Within ωB97M-V//ωB97X-D3(BJ), gaseous tBuCl (name: tert-butyl chloride) (remark: the ion is at best metastable) is found to have an adiabatic IP of 10.31 eV.

An O atom (bonded to 1 Ga and 2 Zn; 3.61 Å from the defect) at an O vacancy (charge +2; the missing O was bonded to 2 In and 1 Ga; nearest metals In at 2.1 Å, In at 2.5 Å, Ga at 2.6 Å, Ga at 3.2 Å and Zn at 3.6 Å) in underdense amorphous InGaZnO₄ of density 5.53 g/cm³ was studied in DFT-r2SCAN (remark: not checked against measurements; a learned potential made the glass; includes a lasting rearrangement of the glass; without the cell's charged background, about 0.2 eV higher per unit of positive charge; with the core hole its sign may differ), where its initial-state O 1s core-level shift (CLS) from the mean O binding energy in the defect-free film equals 0.24 eV and its initial-state O 1s core-level binding energy shift relative to the same atom in the defect-free structure equals -0.19 eV.

A Si dangling bond (backed by three Si, a centre of the Pb family) with P in place of the Si near the interface of SiO2 on Si(001) (model 3) (0.9 Å into the Si from interface 1) was studied in DFT-r2SCAN (remark: one site in one model; shallow levels aren't counted), where its Fermi-level-independent charge state within the band gap of Si equals 0.00 e.

The etch step (*Si)3Si• + NF3(g) → (*Si)3SiF + NF2(g) (the dangling bond taking F from NF3) on Si(111), with one F on each top Si atom (1.15 nm² cell) was studied in r2SCAN+rVV10, where its r(Si–F) for the newly formed bond, product equals 1.60 angstrom.

Within rev-vdW-DF2, the reaction Ni(EtCp)* → Ni(cyclo[C(CHCH3)CHCHCHCH])* + H* on Ni(111) (remark: this method missed its lab check) is found to have an energy barrier for the surface reaction from the adsorbed initial state of 0.76 eV.

A C atom (in C9H24HfN3; bonded to 3 H and C; one of 3 alike) of the adsorbed product of the step N-H* + Hf(NEtMe)4 → N-Hf(NEtMe)3* + HNEtMe on AlN(10-10) slab with each top Al terminated by a single NH₂ and each top N by a single H (1.08 nm⁻² coverage) was studied in PBEsol ΔSCF on r2SCAN+rVV10 geometries (remark: its lab check passed, but had no case like this; the product may have lower forms), where its BE(C 1s) relative to E_vac of the surface prior to adsorption (single-line experimental calibration) equals 288.55 eV.

Mo(CO)6 adsorbed on a full inhibitor layer of butanoic acid (bound by nPrCOOH + OH* → C4H7O2* + H2O; 4.5 per nm²), less one molecule per cell, on amorphous Al₂O₃ surface with an OH density of 7.2 nm⁻² (1.11 nm² supercell) was studied in transition-state theory on HSE06-D3(BJ)//r2SCAN+rVV10 (remark: not checked against measurements; one patch of a glass that a learned potential made; the reference layer relaxed to a lower form; the slab has a lower form; with estimated vibrations), where its molecular desorption activation energy from the local Arrhenius slope at 250 °C equals 0.77 eV, its common logarithm of k_des in s⁻¹ for the molecularly adsorbed species leaving intact at 150 °C equals 7.2, its common logarithm of k_des in s⁻¹ for the molecularly adsorbed species leaving intact at 250 °C equals 9.0 and its common logarithm of k_des in s⁻¹ for the molecularly adsorbed species leaving intact at 350 °C equals 10.2.

Ir on Hf's site in monoclinic HfO2 in P21/c (net spin 1 μB at charge 0 and 0 μB at charge -1) was studied in DD-r2SCAN (remark: such values missed their lab check), where its emission FWHM at 0 K for electron capture in charge state 0 equals 0.52 eV.

Within r2SCAN+rVV10//rev-vdW-DF2, the reaction RuF* → Ru* + F* on Ru(0001) precovered with 3.9 C per nm² (1.02 nm² cell) (remark: the same calculation in rev-vdW-DF2 missed its lab check on clean surfaces' barriers; the search may have missed a lower arrangement of the layer) is found to have an energy barrier for the surface reaction from the adsorbed initial state of 1.09 eV, a reverse Ea relative to isolated adsorbed products of 0.14 eV and a coverage-induced shift of the transition-state energy from its clean-surface value, both relative to the gas phase of 0.27 eV.

The reaction Ga (adatom) + Si (top layer) → Ga (top layer) + Si (adatom) (an adatom's exchange into the top layer) on clean Si(001)-(2×1) under +1.5% biaxial strain (2.44 nm² surface cell) was studied in HSE06-D3(BJ)//r2SCAN+rVV10 (remark: not checked against measurements; a bare dimer is flat rather than buckled in some state; on this stretched face a flat dimer may be lower), where its ΔrE equals 0.50 eV and its reaction energy to the product at the most stable site found equals 0.05 eV.

an isolated system of one neutral niobium atom and one neutral gold atom (lowest electronic state identified) was studied in scalar-relativistic r2SCAN, where its energy of the second-lowest electron configuration found relative to the lowest at r = 0.35 Å equals 0.61 eV, its energy of the second-lowest electron configuration found relative to the lowest at r = 0.4 Å equals 0.19 eV, its energy of the second-lowest electron configuration found relative to the lowest at r = 0.45 Å equals 0.49 eV, its energy of the second-lowest electron configuration found relative to the lowest at r = 0.5 Å equals 0.53 eV, its energy of the second-lowest electron configuration found relative to the lowest at r = 0.6 Å equals 0.01 eV and its energy of the second-lowest electron configuration found relative to the lowest at r = 0.7 Å equals 0.47 eV.

Within DFT-r2SCAN, a vacancy of P in zinc-blende InP in F-43m (net spin 1 μB at charge 0 and 0 μB at charge -1) (remark: one charge is never the lowest (negative U); such values missed their lab check) is found to have a structural relaxation energy of the q = 0 state from the atomic positions of the q = -1 state of 0.30 eV, a Huang–Rhys factor S for relaxation in charge state 0 from the geometry of charge state -1 of 33, an accepting-mode phonon energy ħΩ for charge state 0, along the 0/-1 configuration coordinate of 8 meV, a structural relaxation energy of the q = -1 state from the atomic positions of the q = 0 state of 0.39 eV, a Huang–Rhys factor S for relaxation in charge state -1 from the geometry of charge state 0 of 32 and an accepting-mode phonon energy ħΩ for charge state -1, along the 0/-1 configuration coordinate of 12 meV.

the gas-phase dissociative ionization e⁻ + dmbd → CH3CCH2⁺ + CH3CCH2 + 2 e⁻ (parent molecule: 2,3-dimethyl-1,3-butadiene) was studied in PBE0-D3(BJ)//ωB97X-D3(BJ), where its thermodynamic threshold energy at 0 K equals 11.99 eV.

Within r2SCAN+rVV10, one Ar atom in porous organosilicate glass (SiCOH) with two methyl groups to three Si (modelled as Si27C18O45H54) (at one cell's bottleneck, centred 2.81 Å from the nearest atom of the undisturbed glass, closest contact Ar to H 2.88 Å, at the transition state) (remark: the glass is a bond-switching model; the top is approximate, as no saddle converged) is found to have a QTAIM charge of Ar of -0.01 e, a largest atomic displacement u_max (glass atoms only) of 0.14 angstrom and a strain energy of the glass network of 0.00 eV.

An O atom (bonded to 2 In and 2 Zn; 3.01 Å from the defect) at an O vacancy holding one H (charge -1; as H on metal; the missing O was bonded to 2 In, 1 Ga and 1 Zn; nearest metals Ga at 1.9 Å, Zn at 1.9 Å, In at 2.1 Å, In at 2.3 Å and In at 3.7 Å) in amorphous In-Ga-Zn oxide (In:Ga:Zn = 3:1:2) was studied in DFT-r2SCAN (remark: such values missed their lab check; a learned potential made the glass; metals trap two of the electrons, and in HSE06 such forms are almost never as stable as charge +1), where its ¹⁷O quadrupolar coupling constant C_Q equals 2.24 MHz and its EFG asymmetry parameter η equals 0.39.

An O atom (bonded to C, and to Mo of the surface; accepting an H bond from O) of intact adsorbed acetylacetone (enol) on pristine Mo(110) (0.89 nm⁻² coverage) was studied in r2SCAN ΔSCF on r2SCAN+rVV10 geometries (remark: not checked against measurements), where its core-level O 1s binding-energy shift (relative to O bonded to C in gaseous Hacac, after adding the adsorbate-free surface's work function) equals -1.41 eV, its initial-state part of the O 1s shift (relative to O bonded to C in gaseous Hacac, after adding the adsorbate-free surface's work function) equals 1.56 eV and its final-state (screening) part of the O 1s shift (relative to O bonded to C in gaseous Hacac, after adding the adsorbate-free surface's work function) equals -2.97 eV.

Within ωB97M-V//r2SCAN+rVV10, the reaction O-AlEt2* → O-Al(CH2CH2)* + C2H6 (hydrogen transfer between ligands; following O-H* + AlEt3 → O-AlEt2* + C2H6; the grafted Al is bonded to one O and one OH of the surface) on hydroxylated α-cristobalite SiO₂(101) with 4.9 single silanols per nm² (1.63 nm² surface cell) (remark: not checked against measurements; a lower path may exist) is found to have an E_act of 3.26 eV and an Eb,rev referenced to the adsorbed products of 1.61 eV.

Within BEEF-vdW on rescaled rev-vdW-DF2 geometries, a single H-for-Ir substitution 2.3 Å under the mixed Al–Ir termination of IrAl(110) (H sits at the side of the vacancy, whose formation is included) (remark: the same calculation in rev-vdW-DF2 missed its lab check on pure metals) is found to have a substitution energy (H taken from gaseous ½ H2, Ir returned to solid Ir) of 1.89 eV and an energy change on moving the impurity to this site from an equivalent site 4.4 Å below the surface of -0.32 eV.

the gas-phase dissociative electron attachment e⁻ + AlCl2(NSi2H6) → AlCl(NSi2H6)⁻ + Cl was studied in B2GP-PLYP-D3(BJ)//ωB97X-D3(BJ) (remark: not checked against measurements), where its thermodynamic threshold energy at 0 K equals 2.89 eV.

the gas-phase reaction MnEt(CO)5 → Mn(CO)5 + Et was studied in a collision-limit estimate on ωB97M-V//PBE0-D3(BJ) (remark: not checked against measurements), where its log10(k∞,max/s⁻¹) at 200 °C equals -0.1, its log10(k∞,max/s⁻¹) at 300 °C equals 3.4 and its log10(k∞,max/s⁻¹) at 400 °C equals 5.8.

Within HSE06 on r2SCAN geometries, a Zn atom (bonded to 3 O; to 4 O without the defect; 1.73 Å from the defect) at an O vacancy (charge 0; the missing O was bonded to 1 Ga and 2 Zn; nearest metals Ga at 1.5 Å, Zn at 1.7 Å, Zn at 1.7 Å, Zn at 3.4 Å and Zn at 3.4 Å) in amorphous In-Ga-Zn oxide (In:Ga:Zn = 1:1:4) (remark: such values missed their lab check; a learned potential made the glass) is found to have a ⁶⁷Zn quadrupolar coupling constant C_Q of 14.6 MHz.

Within HISS, near-interfacial H_i defect in an a-SiO₂/a-InGaZnO₄ stack (on the a-InGaZnO₄ side, 1.0 Å from interface 1, bonds: 1 O at charge +1, 2 Ga at charge -1, Fermi level at the valence band maximum of a-InGaZnO₄, chemical potential from H₂ molecules) (remark: one site in one model; not checked against measurements) is found to have a formation energy of the defect with charge q = +1 of -4.00 eV, a formation energy of the defect with charge q = 0 of 2.57 eV and a formation energy of the defect with charge q = -1 of 4.85 eV.

Within DFT-HSE06, interstitial Mo in h-BN in P63/mmc (remark: a lower state may be missing; this method missed its lab check) is found to have an upper limit of the stable charge-state range of 2 e.

Cr on Si's site in 3C-SiC in F-43m (charge +2, no free-carrier scattering) was studied in r2SCAN + T-matrix and Boltzmann transport (remark: this method missed its lab check on dopants that give free carriers; the defect's scattering is probably a little low; may not be converged in the phonon mesh), where its lattice heat conductivity for 1 × 10¹⁷ defects per cubic centimetre at 300 K equals 504 W/m·K, its phonon heat conductivity for 1 × 10¹⁸ defects per cubic centimetre at 300 K equals 497 W/m·K, its phonon thermal conductivity at 300 K and a defect density of 1 × 10¹⁹ cm⁻³ equals 443 W/m·K, its κph (T = 300 K, N_def = 1 × 10²⁰ cm⁻³) equals 281 W/m·K and its κL at 300 K with 1 × 10²¹ defects/cm³ equals 129 W/m·K.

The reaction SiMe3(NMe2) → C5H14NSi* + H* (by C-H scission; SiMe3(NMe2) = (dimethylamino)trimethylsilane) on bare Cu(110) surface (1.08 nm² supercell) was studied in RPBE//r2SCAN+rVV10 (remark: r2SCAN+rVV10 missed its lab check on barriers), where its activation barrier from the adsorbed state equals 1.29 eV and its ΔE‡ relative to the separated reactants equals 1.83 eV.

La-doped tetragonal (P42/nmc) ZrO₂ with La on 6.25% of cation sites and compensating vacancies on 1.56% of O sites (-1% biaxial strain relative to the polar phase's (001) plane, lowest-energy orientation for this phase, one Zr₃₀La₂O₆₃ SQS cell) was studied in DFT-PBEsol (remark: the same calculation in r2SCAN+rVV10 missed its lab check), where its mean strain-clamped static permittivity, electronic plus ionic equals 48.7, its zero-frequency out-of-plane permittivity, strain-clamped, with in-plane fourfold axis equals 64.8, its lowest principal clamped static permittivity ε^S equals 22.0, its intermediate principal clamped static permittivity ε^S equals 56.4 and its highest principal static relative permittivity at constant strain equals 67.6.

the reaction CH3CH(CH3)NC(CH2)NCH(CH3)CH3* → CH3CH(CH3)NC(CH2)NC(CH3)CH3* + H* on Ni/Si-terminated NiSi(111) was studied in harmonic transition-state theory on rev-vdW-DF2 (remark: this method missed its lab check on barriers; the barrier may be too low, as DFT didn't follow the whole path), where its log10 of the rate constant of the forward reaction in s⁻¹ at 200 °C equals 1.5, its log10 of the rate constant of the forward reaction in s⁻¹ at 300 °C equals 3.4, its log10 of the rate constant of the forward reaction in s⁻¹ at 400 °C equals 4.7 and its 300 °C reverse rate constant per site at unit coverages, log10(k/s⁻¹) equals 3.0.

a shorted capacitor of wurtzite Al0.67Sc0.33N (0001) between RuO2-ended SrRuO3(001) electrodes (8 cation planes thick, ordered alloy with zigzag chains of the rarer cation, cubic perovskite SrRuO3 strained to fit the film, single domain, planes counted from the interface that the polarization points away from) was studied in r2SCAN+rVV10 (remark: not checked against measurements; the electrode is strained by up to 6.2%; an electrode reconstructed; an interface reacted), where its g(EF) for cation layer 1 equals 0.026 per eV per cation, its g(EF) for cation layer 2 equals 0.0036 per eV per cation, its g(EF) for cation layer 3 equals 0.00081 per eV per cation, its g(EF) for cation layer 4 equals 0.00016 per eV per cation, its g(EF) for cation layer 5 equals 0.00011 per eV per cation and its g(EF) for cation layer 6 equals 0.00053 per eV per cation.

Mo(CO)6 adsorbed on a full inhibitor layer of bis(dimethylamino)dimethylsilane (bound by SiMe2(NMe2)2 → SiC4H12N* + C2H6N*; 1.3 per nm²) on bare W(110) surface (1.48 nm² supercell) was studied in r2SCAN+rVV10 (remark: not checked against measurements; it binds more strongly between the inhibitors), where its molecular adsorption energy, E(surface + molecule) − E(surface) − E(molecule) equals -0.46 eV.

Within ωB97M-V/C-PCM//B3LYP-D4, the process HF + SiH₃Br → HBr + SiH₃F in the aqueous phase (1 M in pure H2O, no dissociation, no explicit solvent waters) (remark: checked against only a few measurements) is found to have a ΔrG(25 °C) of -31.6 kJ mol⁻¹.

Within transition-state theory on optB88-vdW//r2SCAN+rVV10, bis(acetylacetonato)dicarbonylruthenium adsorbed on clean C54-TiSi₂(001) (1.57 nm² supercell) (remark: not checked against measurements; a lower, reacted state exists; includes a rearrangement of the surface; the adsorbed molecule has a nearly broken bond; the slab has a lower form) is found to have a molecular desorption activation energy from the local Arrhenius slope at 250 °C of 4.39 eV, a common logarithm of k_des in s⁻¹ for the molecularly adsorbed species leaving intact at 150 °C of -30.0, a common logarithm of k_des in s⁻¹ for the molecularly adsorbed species leaving intact at 250 °C of -20.0, a common logarithm of k_des in s⁻¹ for the molecularly adsorbed species leaving intact at 350 °C of -13.2 and a common logarithm of k_des in s⁻¹ for the molecularly adsorbed species leaving intact at 450 °C of -8.3.

Within ωB97M-V//ωB97X-D3(BJ), the gas-phase dissociative ionization e⁻ + PH2(OSiMe3) → PH(OSiMe3)⁺ + H + 2 e⁻ (remark: not checked against measurements) is found to have a thermodynamic threshold energy at 0 K of 10.59 eV.